orthorhombic Al2GaBP4 in Amm2, Al-site Pb (Pb_Al), on 1 of 8 sublattice sites by HSE06 -> calculated max. energy gap near E_F 0.939 eV, calculated highest occupied to lowest unoccupied eigenvalue gap 0.000 eV
tetragonal scheelite BVO, Bi-site Nb (Nb_Bi), on 1 of 4 sublattice sites by AM05 (remark: doubtful: it includes the strain energy of another functional's geometry) -> substitutional energy -1.64 eV
tetragonal BiTaTi2 (110) in P4/mmm, 4.9 Å thick layer by HISS -> electronic density of states near the Fermi level (within about 0.2 eV) 0.696 states/eV per atom
hexagonal Ti4PbZnN2 in P-6m2, N-site O (O_N), dopant: O, 25% by PBEsol+DMFT -> largest screened d-shell local moment in the paramagnetic phase 0.229 μ_B, largest instantaneous d-electron local moment 1.642 μ_B
orthorhombic VTaSi (001) in Pnma, 11.8 Å thick layer by PBEsol -> electron work function 4.50 eV
Y3GeTe2 in Immm, (100) surface, 6.3 Å film by LDA -> electron work function 3.61 eV
hexagonal Ni3Fe2Ca in P6/mmm, Ca-site Na (Na_Ca), on 1 of 6 sublattice sites by BEEF-vdW -> electronic density of states near the Fermi level (within about 0.4 eV) 0.773 states/eV per atom, spin polarization near E_F -62.47 %, M_tot per cell 42.7 μ_B, maximum local spin moment 2.769 μ_B
trigonal Ca2SrAs2 in P-3m1, Ca-site Bi (Bi_Ca), on 1 of 12 sublattice sites by optB88-vdW (remark: doubtful: the moment doesn't fit the electron count, so bands are partly filled on this k-mesh) -> calculated max. energy gap near E_F 0.543 eV, calculated highest occupied to lowest unoccupied eigenvalue gap 0.000 eV
Ga2Ni8Sb, slab model of the (001) surface, ~11 Å thick, indexed on the ordered crystal's axes, outermost Ni replaced by Co by r2SCAN -> net magnetic moment μ 0.24 μB per atom
CaMgS2 in Cmcm, (001) surface, 8.2 Å film by SG4 -> E_vac − E_VBM 5.00 eV
cubic RuRb2I6 (111) in Fm-3m, 19.1 Å thick layer by HSE06 -> maximum local spin moment 1.740 μ_B
YZrMo4 in F-43m, Hf substituting for Zr, 1 in 4 by HISS+SOC -> electronic density of states near the Fermi level (within about 0.4 eV) 0.718 states/eV per atom
orthorhombic SnInAu2 in Pmmn by PBEsol -> heat of formation -0.23 eV/atom
cubic vanadium (V) in Im-3m, substitutional Sb (Sb_V), on 1 of 32 sublattice sites by PBEsol -> electronic density of states near the Fermi level (within about 0.4 eV) 1.459 states/eV per atom
fcc platinum, substitutional Mg (Mg_Pt), on 1 of 27 sublattice sites by PET-OMAD-S (machine-learned potential) -> substitutional energy -2.49 eV
rhombohedral Ge2O3 in R-3, ultrathin sheet, 1L by rev-vdW-DF2 -> E_vac − E_VBM 6.10 eV
tetragonal Al3Ni2Pd (101) in P4/mmm, 11.1 Å thick layer by PET-OMat-S (machine-learned potential) -> surface energy 1.88 J m⁻²
Sr2Ag2In in P4/mbm by PBEsol -> compression modulus 38 GPa
orthorhombic MnCuYTe3 in Cmcm, Mn-site Fe (Fe_Mn), on 1 of 6 sublattice sites by SevenNet-l3i5 (machine-learned potential) (remark: doubtful: it includes the strain energy of another functional's geometry) -> substitutional energy 0.66 eV
tetragonal SnPd2Sc2 in P4/mbm by r2SCAN -> electronic density of states near the Fermi level (within about 0.4 eV) 0.548 states/eV per atom
tetragonal Al2Ga2In3As7 in I-4m2, neutral antisite Al on the Ga sublattice (Al_Ga), 28-atom supercell, elemental reference states by PET-OMAD-S (machine-learned potential) -> defect formation energy -0.25 eV
eta2-CuAl, Cu-site Sn (Sn_Cu) (site 3 of 3), on 1 of 15 sublattice sites by r2SCAN -> a-axis length 12.18 Å, b-axis length 4.096 Å, c 6.994 Å, average distance from the dopant site to its 11 nearest neighbors 2.768 Å, relative change in volume per atom 4.129 %
rhombohedral niobium(III) oxide (Nb2O3) in R-3 by r2SCAN -> cell volume per atom 13.6 Å^3/atom
cubic Pd2ScY in Fm-3m, neutral antisite Y on the Sc sublattice (Y_Sc), 32-atom supercell, elemental reference states by LDA -> defect formation energy 0.02 eV